Simulation summary

| formula | symmetry | case | method | remark | energy of substitution [eV] |
|---|---|---|---|---|---|
| Cd1 Hg1 Te2 | P3m1 | Au substitutional on Hg (Au(Hg)), 1 in 9 | SCAN | doubtful: it includes the strain energy of another functional's geometry | 0.50 |